DFT results

According to PBE, the V_O× defect (site 2 of 2) in orthorhombic BaSrNb2O6 (space group #65) (30-atom supercell, referenced to the pure elements) (remark: doubtful: it includes the strain energy of another functional's geometry) has an energy of formation of 6.30 eV.
At the r²SCAN+D3(BJ) level, the V_N× defect in tetragonal SrN2 (space group #139) (24-atom supercell, N-rich conditions) (remark: doubtful: it includes the strain energy of another functional's geometry) shows an energy of formation of 0.97 eV.